Calculated properties

At the MACE-MPA-0 (machine-learned potential) level, monoclinic RbKAgAs (P2₁/m) shows a volume per atom of 32 Å³/atom.

According to LDA, cubic Na₂OsZnC₆N₆ (Fm3̄m) has a volume per atom of 18 Å³/atom.

According to r2SCAN, t-lanthanum orthoniobate has a lattice constant a of 5.406 angstrom, a c-axis lattice parameter of 11.62 angstrom, a ρ of 5.782 g cm⁻³, a mean nearest-neighbour (NN) spacing of 1.974 angstrom, a shortest center-to-vertex distance in the O coordination polyhedron of 1.867 angstrom and a longest O–X distance (X = first-shell neighbor) of 1.867 angstrom. In experiments on LaNbO4 (monoclinic, C2/c), the density is 5.906 g/cm³ (powder, X-ray density, XRD unit cell).

At the r2SCAN level, orthorhombic MgGeZn₂S₂O₂ (Pmm2) shows a me* of 0.57 m_e.

According to PBEsol, Li2Nb2Se3Te (P3m1) (remark: doubtful) has an εs of 17.

According to PBEsol, tetragonal SrCdWMoO₈ (I4̄) has a calculated Eg^dir of 2.736 eV.

At the r2SCAN level, monoclinic RbAg₂AuS₂ (C2/m) (-0.8% biaxial strain in the (010) plane) (remark: without LO-TO splitting) shows a top zone-centre optical mode of 347 cm-1.

According to optB86b-vdW, rhombohedral Mg₂LaTaSe₆ (R3̄) has an orientationally averaged effective hole mass (harmonic average) of 0.248 m_e.

According to r²SCAN+rVV10, orthorhombic HfZnAl₂ (Cmmm) has a N(E) within ~0.4 eV of EF of 0.247 states/eV per atom.

At the LDA level, trigonal Zr₃SSe₅ (P3m1) shows a wavenumber of the lowest-lying optical phonon at the Brillouin zone centre (negative if imaginary) of 23.14 cm-1.

According to PET-OMat-S (machine-learned potential), tetragonal Ba₃Hf₂S₇ (I4/mmm) (remark: without LO-TO splitting) has a top zone-centre optical mode of 365 cm-1.

At the r²SCAN+D3(BJ)-ATM level, tetragonal Cd₄SnSiO₈ (I4̄) shows a wavenumber of the lowest-lying optical phonon at the Brillouin zone centre (negative if imaginary) of 45.70 cm-1, an average electronic part of the relative permittivity of 3.841 and a long-wavelength refractive index n∞ averaged over polarisation directions of 1.960.